Computed values

r²SCAN gives an In atom (bonded to 6 O; 3.88 Å from the defect) at interstitial H (charge +1; as a hydroxyl; nearest metals Zn at 2.3 Å, In at 2.5 Å, Zn at 2.6 Å, Ga at 2.6 Å and Zn at 2.8 Å) in amorphous InGaZnO4 (remark: such values missed their lab check, which had only other elements; a learned potential made the glass) a C_Q (e²qQ/h) of ¹¹⁵In of -181 MHz and an electric-field-gradient (EFG) asymmetry η of 0.62.